Computed values

compound  symmetry  case  method  remark  result
wurtzite AlN  -  defect pair of substitutional O on the N site and substitutional Sc on the Al site, charge +1, atom: O with 3 Al at 1.91 to 1.93 Å and 1 Sc at 2.10 Å, part of the defect  r2SCAN ΔSCF  such values missed their lab check  ΔE_B(O 1s) relative to O_N (q = +1) -0.27 eV; O 1s initial-state CLS vs. O_N (q = +1) -0.29 eV; core-hole screening contribution to the O 1s binding-energy shift with respect to substitutional O_N with charge +1 0.02 eV
pristine monoclinic ZrO2(-111)  -  O atom (bonded to C, and to Zr of the surface) of intact adsorbed acetone, surface concentration Γ = 0.75 nm⁻²  r2SCAN ΔSCF on r2SCAN+rVV10 geometries  its lab check passed, but had no case like this; a bond of the surface opens  O 1s BE (vs. E_vac of the adsorbate-free surface, one-point calibration to experiment) 535.67 eV; ΔBE(O 1s) vs. the substrate peak 0.52 eV; initial-state contribution to the substrate-referenced oxygen 1s binding-energy shift -0.30 eV; O 1s final-state shift vs. the substrate line 0.82 eV
indium gallium oxide (amorphous, 2 In per 1 Ga)  -  O atom (neighbours Ga at 1.93 Å (which has 6 O), Ga at 2.02 Å (5 O), In at 2.22 Å (6 O), In at 2.23 Å (6 O); 3.0 Å from the defect) at an O vacancy (charge +2; the missing O was bonded to 2 In and 1 Ga; nearest metals Ga at 2.0 Å, In at 2.2 Å, In at 2.6 Å, In at 3.0 Å and Ga at 3.4 Å), broadening width 1 eV, energies corrected to reproduce the experimental peak in ZnO  r2SCAN with half a core hole  not checked against measurements; a learned potential made the glass  σ_peak (O K-edge absorption, 1st of 3 peaks) 0.79 Mb; peak absorption cross section at the oxygen K edge (2nd peak out of 3) 0.73 Mb; σ_abs at the 3rd of 3 O K-edge peaks 1.44 Mb
hydroxylated rutile SnO2(110), with 4.7 terminal OH and 4.7 bridging OH per nm²  -  etch step *Sn + *OH + HF(g) + HF(g) → *Sn-F + HF(g) + H2O(g) (HF turning OH into H2O, with a second HF as the proton's relay), periodic slab with a lateral area of 1.29 nm²  transition-state theory on HSE06-D3(BJ)//r2SCAN+rVV10  not checked against measurements; sensitive to the slab's thickness; the products lie above the transition state  log₁₀ of the surface reaction rate constant k (s⁻¹) from the adsorbed state at 25 °C -3.4; log₁₀ of the surface reaction rate constant k (s⁻¹) from the adsorbed state at 250 °C 3.1; log₁₀ of the surface reaction rate constant k (s⁻¹) from the adsorbed state at 600 °C 6.4
2H-MoS2  P63/mmc  C on S's site next to P on S's site, 2H polytype, at the measured lattice, charge -1, atom: P with 1 C at 2.10 Å and 3 Mo at 2.43 Å, part of the defect  PBEsol ΔSCF on r2SCAN geometries  such values missed their lab check, which had only other elements  ΔE_B(P 2p) relative to P_S (q = -1) 0.70 eV
α-cristobalite SiO2(101) with 4.9 single silanols per nm²  -  etch step (*O)SiF3 + HF(g) + HF(g) → *OH + HF(g) + SiF4(g) (HF breaking the last Si-O back bond, with a second HF as the proton's relay; once the site has reacted with 2 HF), 1.63 nm² cell  r2SCAN+rVV10  this method missed its lab check on barriers; a higher saddle may lie on the way; the saddle covers only a later part of the step  intrinsic activation energy (relative to the adsorbed reactant) 1.24 eV; energy of the transition state relative to the isolated reactants -0.12 eV
substitutional Ir on the Si site 0.5 Å below the Si/Ti-terminated C54-TiSi2(131) surface  -  Ir relaxes to an off-site position, axes chosen so that a < b < c  r2SCAN+rVV10 on rescaled rev-vdW-DF2 geometries  the same calculation in rev-vdW-DF2 missed its lab check on pure metals; metastable, as a structure with a displaced host atom lies lower  ΔE_sub (Ir from Ir(s), Si to Si(s)) -0.33 eV; segregation energy ΔE_seg referenced to a like site 4.6 Å beneath the surface (negative values favour this site) -1.37 eV
wurtzite-phase AlN in which phosphorus occupies 4.17% of the anion positions  -  unstressed, Al48P2N46 simulation cell, collective (uniform) polarization switching through a layered hexagonal intermediate structure  PBEsol  not checked against measurements  energy barrier for polarization reversal 254.8 meV per formula unit; energy difference between the reversed and initial states at fixed dopant positions 0.0 meV per formula unit; P_s = ΔP/2 along the c axis 129.6 μC/cm2
β-Ga2O3  -  substitutional Br on the O site, charge +2, spin 1/2, on the O site with 3 Ga at a mean 1.91 Å, about C1 symmetry, nucleus: O with 3 Ga at 1.85 to 1.92 Å, 2.82 Å from the atom with the most spin  PBEsol on HSE06 geometries  this charge is never the stable one  ¹⁷O A_iso -5.00 MHz; anisotropic ¹⁷O hyperfine coupling constant b (A∥ = a + 2b) -6.61 MHz; oxygen-17 quadrupole coupling constant (QCC) 6.51 MHz; Voronoi atomic spin population ρ 0.040 electrons
monoclinic HfO2  P21/c  Sn on Hf's site next to W on Hf's site, charge +1, spin 1/2, about C1 symmetry, nucleus: W with 7 O at 1.93 to 2.21 Å, part of the defect and with the most spin  r2SCAN on HSE06 geometries  transition-metal guests' couplings missed their lab check; the orbital term is left out, and may be large; the isotropic part lacks core polarization; in a test radical the isotropic part was over 25% off the all-electron value  ¹⁸³W anisotropic HFCC (A∥ − A_iso)/2 33.9 MHz
reaction Zr(CH3)CpCl2* + H* → ZrCpCl2* + CH4* on Al-terminated D023-ZrAl3(110)  -  -  optB88-vdW//rev-vdW-DF2  the same calculation in rev-vdW-DF2 missed its lab check  activation energy E_a (reference: reactants adsorbed separately) 0.83 eV
elementary step CH3N(CH)CH3* → CH3N(CH)CH2* + H* at the Al/Ru-terminated (110) surface of RuAl  -  -  r2SCAN+rVV10//rev-vdW-DF2  the same calculation in rev-vdW-DF2 missed its lab check; the slab's lower magnetic state isn't used  activation barrier relative to the adsorbed reactant 0.69 eV
gaseous Mg(OH)(dmap)  -  name: (1-dimethylamino-2-propoxo)(hydroxo)magnesium  ωB97M-V//ωB97X-D3(BJ)  the ion is at best metastable  Mg 3s weight in the excess-electron MO of the relaxed anion 44 %; fraction of the relaxed anion's excess-electron orbital outside the occupied free-atom shells 45 %; rms radius of the added electron's orbital at the anion equilibrium geometry 3.2 angstrom
bare anatase TiO2(101)  -  surface Ti atom (bonded to 5 O and H, and to C of the adsorbate; 0.7 Å below the adsorbate-free surface's top heavy atom) beside intact adsorbed AlEt3, coverage 0.86 per nm²  HSE06 ΔSCF on r2SCAN+rVV10 geometries  its lab check passed, but had no case like this; its calibration, in a metal, may not carry over; at best metastable, as a reacted form is lower; less sure, as electrons probably drifted into a level that the hole pulls down; less sure for a transition metal in a compound  Ti 2p3/2 BE (vs. E_vac of the adsorbate-free surface, one-point calibration to experiment) 463.37 eV
Si(100)-(2×1), with one OH and one H on each dimer, and every OH on the same side of the row  -  band of the N-C stretch of CH2 bonded to C and N (mixed with the C-C stretch of CH3 bonded to C; the lower in wavenumber of 2 such; one mode per cell) at the reacting site after the step O-H* + Hf(NEtMe)4 → O-Hf(NEtMe)3* + HNEtMe, 1.2 nm² cell  rev-vdW-DF2  not checked against measurements; the product may have lower forms  I_IR per cell (E ⊥ surface) 2.3 km/mol
the reaction PH* → H* + P* on Al/Cu-terminated η2-CuAl(001) (axes b < c < a)  -  -  rev-vdW-DF2  not checked against measurements  reaction energy E_rxn, non-interacting separate adsorbates -0.49 eV
8-formula-unit perovskite BaTiO3 cell containing 2 In in place of Ti and 1 vacant O site  -  lowest-energy config. found, stress = 0, SG P1, pseudocubic a ≤ b ≤ c  r2SCAN+rVV10  not checked against measurements  a-axis length 4.058 angstrom; lattice constant b 4.058 angstrom; unit-cell dimension c 4.076 angstrom; V/Z 67.11 Å3; average cation–anion–cation bond angle between linked octahedra 171.8 degrees; max. cell-angle deviation from 90° 0.2 degrees
bare (100)-oriented germanium surface with asymmetric dimers in a primitive (2×2) pattern  -  Cl atom (in AlCl2; bonded to Al; one of 2 alike) of the adsorbed product of the step AlCl3 → AlCl2* + Cl*, surface concentration Γ = 0.78 nm⁻²  r2SCAN ΔSCF on r2SCAN+rVV10 geometries  not checked against measurements; the product may have lower forms  Cl 2p3/2 BE shift (reference: Cl attached to Al in AlCl3 vapor) -3.26 eV; Cl 2p3/2 BE shift, initial-state part (reference: Cl bonded to Al in gas-phase AlCl3) -1.38 eV; screening contribution to the Cl 2p3/2 binding energy shift with respect to Cl bound to Al in gaseous AlCl3 -1.88 eV
BN  F-43m  defect pair of substitutional Si on the B site and a vacancy on the B sublattice, charge 0, spin 1, about Cs symmetry, nucleus: Si with 4 N at 1.62 to 1.72 Å, part of the defect, 4.0 Å from the atom with the most spin  PBEsol on HSE06 geometries  -  Voronoi atomic spin population ρ 0.005 electrons
the gas-phase ion-pair formation e⁻ + W(CO)4(PMe3) → W(CO)3(PMe3)⁻ + CO⁺ + e⁻  -  -  B2GP-PLYP-D3(BJ)//ωB97X-D3(BJ)  not checked against measurements  thermochemical threshold at 0 K 14.74 eV
W monomer on Cu(111) with a quarter of the first-layer atoms replaced by Cr  -  -  transition-state theory on r2SCAN+rVV10 with PBEsol's prefactor  not checked against measurements; the search for paths was incomplete; a saddle lies slightly off the traced path; functionals disagree on its spin; the added element's arrangement is assumed  adatom hop rate per path along the easy diffusion direction at 25 °C 1.1e+09 s⁻¹; adatom hop rate per path along the easy diffusion direction at 100 °C 4.9e+09 s⁻¹; adatom hop rate per path along the easy diffusion direction at 250 °C 2.6e+10 s⁻¹; adatom hop rate per path along the easy diffusion direction at 400 °C 6.4e+10 s⁻¹
bare 4H-SiC(11-20)  -  C atom (in C2H3O2; bonded to 2 O and C, and to C of the surface) of reacted acetic acid (split into C2H3O2 (on C and Si) and H (on C)), surface concentration Γ = 0.93 nm⁻²  PBEsol ΔSCF on r2SCAN+rVV10 geometries  not checked against measurements; other products may be lower  C 1s XPS chemical shift referenced to the C atom bonded to C and 2 O in the free AcOH molecule -1.75 eV
2H-WSe2  -  defect pair of substitutional Cl on the Se site and substitutional Cl on the Se site, 2H phase, experimental lattice parameters, charge state 0, D_3h symmetry  r2SCAN  the structure may be metastable in r2SCAN  d_avg(Cl–W) for the second of two defect Cl atoms (3 W neighbors) 2.522 angstrom; mean separation of one of the defect's two chlorine atoms from 3 neighbouring tungsten atoms 2.522 angstrom; total spin magnetic moment 0 μB
C adsorbed on the Si-terminated (112) surface of tetragonal WSi2 with 12.1 preadsorbed O atoms per nm²  -  simulation cell of 1.24 nm² in the surface plane  rev-vdW-DF2  the surface itself rearranges; the layer rearranges into a higher form than its reference, and a lower one may exist; may include a further rebuilding of the surface  Bader net charge Q_ads -1.68 e; work-function difference between the surface with and without the adsorbate 0.37 eV; highest-frequency harmonic mode of the adsorbate 836 cm-1
theta-Al2O3  -  Ar hopping between interstitial positions, path: the lowest for long-range travel along one line, charge 0  r2SCAN  not checked against measurements  minimum eigenvalue of ΔP_ij = P_ij(saddle) − ⟨P_ij(ground state)⟩, averaged over orientations, P being the elastic dipole tensor (positive for expansion) -5.8 eV; second-largest eigenvalue of the migration dipole tensor P_sad − ⟨P_gs⟩, ground state averaged over its orientations, positive sign for dilation -0.2 eV; ΔP_max, largest principal elastic dipole of the transition state after subtracting the orientation-averaged ground-state dipole (positive for dilatation of the crystal) 7.3 eV
t-phase HfO2 (P42/nmc) anion-doped with S on 6.25% of the anion sublattice  -  Hf32O60S4 periodic cell, no epitaxial constraint, relaxed lattice  PBEsol  the same calculation in r2SCAN+rVV10 missed its lab check; the tetragonal cell is distorted, and is tetragonal only on average; linear only in small fields  average clamped static dielectric constant 38.3; lowest principal low-frequency permittivity at constant strain, electronic plus ionic 21.4; second-largest principal static permittivity at constant strain 35.7; largest eigenvalue of the static dielectric tensor at fixed strain 57.8
the aqueous cleavage of the Ge-Si bond of Ge(SiH3)(OH)2-SiH3 (a cluster model of SiGe) by HF  -  4 further explicit waters, etchant at 1 mol/L, an alternative to the lowest path found, associative path  r2SCAN-D4/SMD//B3LYP-D4  this method missed its lab check; ωB97M-V's barriers for Ge and SiGe are far above those from measured etch rates  Gibbs energy of activation at 25 °C taken as the largest increase from the reactants or any preceding minimum 140.9 kJ mol⁻¹
subsurface interstitial S under the Al-terminated γ-TiAl(110) surface  -  indices of the four-atom cell, 1.5 S atoms/nm², most stable site 2.15 to 5 Å deep  BEEF-vdW on rescaled rev-vdW-DF2 geometries  the same calculation in rev-vdW-DF2 missed its lab check on pure metals; metastable, as a structure with a displaced host atom lies lower  E_abs (S reference: H2S(g) − H2(g), exothermic if < 0) 0.94 eV; energy relative to the adsorbed state S* 3.05 eV
product-side complex on the gas-phase abstraction pathway from Ga(C2H5)3 + O to Ga(C2H4)(C2H5)2 + OH  -  2S+1 = 3  ωB97X-D3(BJ)  -  C–H distance (bond broken in the reaction) 3.03 angstrom; Mayer bond order (MBO) of the C–H bond cleaved during the reaction 0.00; oxygen–hydrogen distance for the bond that the reaction forms 0.96 angstrom; bond order (Mayer) of the O–H bond formed on going from reactants to products 0.95
(Al, Nb) co-doped monoclinic HfO2 (P21/c) with 6.25% Al and 6.25% Nb on the cation sites  -  epitaxially strained to the (001) plane of the polar phase at 0% biaxial strain, in its own lowest-energy orientation, single Hf28Al2Nb2O64 SQS  LDA  not checked against measurements  energy relative to the polar o-phase (Pca2_1) film -38.1 meV per formula unit
adsorbate-free Ti (0001) facet  -  Ru atom (in O2Ru; bonded to 2 O, and to 2 Ti of the surface) of reacted RuO4 (split into ORu (on Ti) and 3 × O (on Ti)), surface concentration Γ = 0.84 nm⁻²  r2SCAN on r2SCAN+rVV10 geometries  other products may be lower  ground-state partial charge on Ru from Bader analysis -0.35 e; Bader charge of Ru with the core hole (hole charge included) -0.36 e; increase in the adsorbate's Bader electron population with the core hole (an overestimate of the charge transfer) 0.94
the aqueous equilibrium [Pt(C6H5N3)(H2O)3]²⁺ ⇌ [Pt(C6H5N3)(OH)(H2O)2]⁺ + H⁺  -  ligand, in any protonation state: benzotriazole  PBE0-D3(BJ)/SMD//B3LYP-D4 with 12 explicit outer waters  the same calculation in ωB97M-V/SMD missed its lab check; the method's mean absolute error on like measurements is 2.2 log units  acidity constant pK_a at 25 °C 3.2